We ran HSE06 + spin-orbit coupling on In0.1875Al0.8125As/Al0.6875Ga0.3125As0.625Sb0.375 on Al0.6875Ga0.3125As0.625Sb0.375(001) and found that its electron barrier from In0.1875Al0.8125As into Al0.6875Ga0.3125As0.625Sb0.375 is 0.210 eV, its hole barrier from In0.1875Al0.8125As into Al0.6875Ga0.3125As0.625Sb0.375 is -0.453 eV, its calculated band gap E_g of In0.1875Al0.8125As is 1.82 eV and its calculated band gap E_g of Al0.6875Ga0.3125As0.625Sb0.375 is 1.58 eV.

When an InxAl1−xAs (x = 0.9375)/In0.625Al0.375As0.3125P0.6875 heterostructure on InP(001) is calculated with HSE06 + spin-orbit coupling, the electron barrier from In0.9375Al0.0625As into In0.625Al0.375As0.3125P0.6875 is 0.725 eV, the hole barrier from In0.9375Al0.0625As into In0.625Al0.375As0.3125P0.6875 is 0.495 eV, the calculated band gap E_g of In0.9375Al0.0625As is 0.465 eV and the calculated band gap E_g of In0.625Al0.375As0.3125P0.6875 is 1.69 eV.

We ran a dielectric-dependent hybrid + spin-orbit coupling on a SrSnxTi1−xO3 (x = 0.25)/La0.5Bi0.5Al0.5Ga0.5O3 heterostructure on SrTiO3(001) (remark: this method failed a lab check: barrier for electrons) and found that its electron barrier from SrSn0.25Ti0.75O3 into La0.5Bi0.5Al0.5Ga0.5O3 is 0.860 eV.

We ran HSE06 + spin-orbit coupling on an InxGa1−xAs (x = 0.1875)/GaAs heterostructure on GaAs(001) and found that its electron barrier from In0.1875Ga0.8125As into GaAs is 0.193 eV, its hole barrier from In0.1875Ga0.8125As into GaAs is 0.0769 eV, its calculated band gap E_g of In0.1875Ga0.8125As is 1.03 eV and its calculated band gap E_g of GaAs is 1.30 eV.